| Formula | Case | Method | Result |
|---|---|---|---|
| gaseous AlCl3(OH2) | name: aquatrichloroaluminium | ωB97M-V//ωB97X-D3(BJ) | Cl 3p share of the orbital emptied by vertical ionization 100 %; root-mean-square radius of the orbital emptied by vertical ionization 2.3 Å |
| gaseous SiHF2Cl | name: chlorodifluorosilane | ωB97M-V//ωB97X-D3(BJ) | Cl 3p share of the orbital emptied by vertical ionization 80 %; H 1s share of the orbital emptied by vertical ionization 13 %; root-mean-square radius of the orbital emptied by vertical ionization 1.5 Å |
| gaseous SnCl4(thf) | name: tetrachloro(tetrahydrofuran)tin | ωB97M-V//ωB97X-D3(BJ) | Cl 3p share of the orbital emptied by vertical ionization 98 %; root-mean-square radius of the orbital emptied by vertical ionization 1.9 Å |
| gaseous HfF3Cl | name: chlorotrifluorohafnium | ωB97M-V//ωB97X-D3(BJ) | Cl 3p share of the orbital emptied by vertical ionization 91 %; Hf 5d share of the orbital emptied by vertical ionization 4 %; root-mean-square radius of the orbital emptied by vertical ionization 1.3 Å |
| gaseous CHCl=CHCl | name: (Z)-1,2-dichloroethylene | ωB97M-V//ωB97X-D3(BJ) | Cl 3p share of the orbital emptied by vertical ionization 49 %; C 2p share of the orbital emptied by vertical ionization 48 %; root-mean-square radius of the orbital emptied by vertical ionization 1.8 Å |
| gaseous GeMe3Cl | name: chlorotrimethylgermane | ωB97M-V//ωB97X-D3(BJ) | Cl 3p share of the orbital emptied by vertical ionization 44 %; C 2p share of the orbital emptied by vertical ionization 41 %; Ge 4p share of the orbital emptied by vertical ionization 6 %; H 1s share of the orbital emptied by vertical ionization 4 %; root-mean-square radius of the orbital emptied by vertical ionization 2.1 Å |
| gaseous CFCl3 | name: trichlorofluoromethane | ωB97M-V//ωB97X-D3(BJ) | Cl 3p share of the orbital emptied by vertical ionization 100 %; root-mean-square radius of the orbital emptied by vertical ionization 2.0 Å |
| gaseous YCl3(NCMe) | name: (acetonitrile)trichloroyttrium | ωB97M-V//ωB97X-D3(BJ) | Cl 3p share of the orbital emptied by vertical ionization 100 %; root-mean-square radius of the orbital emptied by vertical ionization 2.6 Å |
| gaseous WF3Cl3 | name: trichlorotrifluorotungsten | ωB97M-V//ωB97X-D3(BJ) | Cl 3p share of the orbital emptied by vertical ionization 99 %; root-mean-square radius of the orbital emptied by vertical ionization 2.2 Å |
| gaseous BCl2(OMe) | name: dichloro(methoxy)borane | ωB97M-V//ωB97X-D3(BJ) | Cl 3p share of the orbital emptied by vertical ionization 98 %; root-mean-square radius of the orbital emptied by vertical ionization 1.9 Å |
| gaseous SnCl4(NH3) | name: amminetetrachlorotin | ωB97M-V//ωB97X-D3(BJ) | Cl 3p share of the orbital emptied by vertical ionization 99 %; root-mean-square radius of the orbital emptied by vertical ionization 1.8 Å |
| gaseous TiCl3(OEt) | name: trichloro(ethoxo)titanium | ωB97M-V//ωB97X-D3(BJ) | Cl 3p share of the orbital emptied by vertical ionization 49 %; O 2p share of the orbital emptied by vertical ionization 35 %; H 1s share of the orbital emptied by vertical ionization 10 %; C 2p share of the orbital emptied by vertical ionization 6 %; root-mean-square radius of the orbital emptied by vertical ionization 2.3 Å |
| gaseous BaCl2 | name: barium dichloride | ωB97M-V//ωB97X-D3(BJ) | Cl 3p share of the orbital emptied by vertical ionization 95 %; root-mean-square radius of the orbital emptied by vertical ionization 2.7 Å |
| gaseous GeCl2(PMe3) | name: dichloro(trimethylphosphine)germanium | ωB97M-V//ωB97X-D3(BJ) | Cl 3p share of the orbital emptied by vertical ionization 29 %; Ge 4p share of the orbital emptied by vertical ionization 26 %; Ge 4s share of the orbital emptied by vertical ionization 22 %; P 3p share of the orbital emptied by vertical ionization 12 %; C 2p share of the orbital emptied by vertical ionization 4 %; root-mean-square radius of the orbital emptied by vertical ionization 2.1 Å |
| gaseous Mo(iPr)Cl5 | name: pentachloro(isopropyl)molybdenum | ωB97M-V//ωB97X-D3(BJ) | Cl 3p share of the orbital emptied by vertical ionization 54 %; Mo 4d share of the orbital emptied by vertical ionization 23 %; C 2p share of the orbital emptied by vertical ionization 17 %; root-mean-square radius of the orbital emptied by vertical ionization 2.1 Å |
| gaseous Sb(CF3)Cl2 | name: dichloro(trifluoromethyl)antimony | ωB97M-V//ωB97X-D3(BJ) | Cl 3p share of the orbital emptied by vertical ionization 31 %; Sb 5p share of the orbital emptied by vertical ionization 29 %; Sb 5s share of the orbital emptied by vertical ionization 12 %; F 2p share of the orbital emptied by vertical ionization 12 %; C 2p share of the orbital emptied by vertical ionization 8 %; C 2s share of the orbital emptied by vertical ionization 4 % |